Simulation summary

When Cu3Ag [I4/mmm, tetragonal] is calculated with HSE, the formation energy is 0.1 eV/atom.
We ran r²SCAN on Ag2AuAl [P4/mmm, tetragonal] and found that its formation energy is -0.1 eV/atom.
When TiPtS4 [P-3m1, trigonal] is calculated with r²SCAN+rVV10, the formation energy is -1.0 eV/atom.
When WNi2 [I4/mmm, tetragonal] is calculated with r²SCAN+rVV10, the formation energy is 0.0 eV/atom.
When BaLi4P2 [R-3m, rhombohedral] is calculated with DFT-LDA (remark: doubtful: it includes the strain energy of another functional's geometry), the formation energy is -0.9 eV/atom.
We ran r²SCAN+D3(BJ) on C12H10Br2ZnN2O4 [P-1] and found that its formation energy is -0.4 eV/atom.
When Ta6SiC2 [P-6, hexagonal] is calculated with r²SCAN, the formation energy is -0.2 eV/atom.
We ran r²SCAN+rVV10 on Zr3TaIn2C2 [P3m1, trigonal] and found that its formation energy is -0.8 eV/atom.
We ran MS0 on Li2BeSn [F-43m, cubic] and found that its formation energy is -0.2 eV/atom.
We ran r²SCAN on CdSiAsN [I212121, orthorhombic] and found that its formation energy is -0.3 eV/atom.
We ran PET-OMAD-S (machine-learned potential) on MgCd3SeTe3 [R3m, rhombohedral] and found that its formation energy is -0.6 eV/atom.
When Nb6FeSb2 [P-62m, hexagonal] is calculated with MACE-MPA-0 (machine-learned potential), the formation energy is -0.1 eV/atom.
When Ca2Ni3As [R-3m, rhombohedral] is calculated with GGA-PBEsol, the formation energy is -0.4 eV/atom.
We ran PBEsol+D3(BJ) on CaBeSbH [P3m1, trigonal] and found that its formation energy is -0.6 eV/atom.
We ran GGA-PBEsol on Pd2Cu3 [I4/mmm, tetragonal] and found that its formation energy is -0.1 eV/atom.
We ran PET-OMat-S (machine-learned potential) on Sr2Mg2ZnGa3Si4 [Cm, monoclinic] and found that its formation energy is -0.2 eV/atom.
When CoNiGa2 [P4mm, tetragonal] is calculated with r²SCAN (remark: doubtful: the cells may be in different spin or electronic states, so their differences needn't come from the stated change), the formation energy is -0.3 eV/atom.
When BeHg4Se3Te2 [Imm2] is calculated with r²SCAN, the formation energy is -0.3 eV/atom.
We ran HSE on HfZrTi2V2Ru2 [P-4m2, tetragonal] and found that its formation energy is -0.6 eV/atom.
When TiCo6Si5 [Cmmm, orthorhombic] is calculated with HSE, the formation energy is -0.5 eV/atom.
We ran rSCAN on Re3MoO12 [Pmmm, orthorhombic] (remark: doubtful: it includes the strain energy of another functional's geometry) and found that its formation energy is -1.8 eV/atom.
We ran TPSS on cesium lead bromide [I4/mcm, tetragonal] (remark: doubtful: it includes the strain energy of another functional's geometry) and found that its formation energy is -1.4 eV/atom.
When Pt5InAl4 [P4/mmm] is calculated with r²SCAN, the formation energy is -0.9 eV/atom.
When orthorhombic MnCoGe is calculated with GGA-PBEsol, the formation energy is -0.2 eV/atom.
When W3Ni [Pm-3n, cubic] is calculated with GGA-PBEsol, the formation energy is 0.1 eV/atom.
We ran r²SCAN on Pb2OSe [P4/nmm, tetragonal] and found that its formation energy is -0.8 eV/atom.
We ran GGA-PBEsol on Sn4Pb2S3Te3 [P3m1, trigonal] and found that its formation energy is -0.4 eV/atom.
When La2ScAlO6 [C2/m, monoclinic] is calculated with SCAN+rVV10 (remark: doubtful: it includes the strain energy of another functional's geometry), the formation energy is -3.9 eV/atom.
When Cs3Na3As2 [P3m1] is calculated with GGA-PBEsol, the formation energy is -0.3 eV/atom.
We ran r²SCAN-L on Ag2Cu3CoSn2 [Pm] (remark: doubtful: it includes the strain energy of another functional's geometry) and found that its formation energy is 0.2 eV/atom.
We ran GGA-PBEsol on Rb2InBiCl6 [Fm-3m, cubic] and found that its formation energy is -1.4 eV/atom.
When AgIn3Sb2Se2 [P-4m2] is calculated with LAK (remark: doubtful: it includes the strain energy of another functional's geometry), the formation energy is -0.4 eV/atom.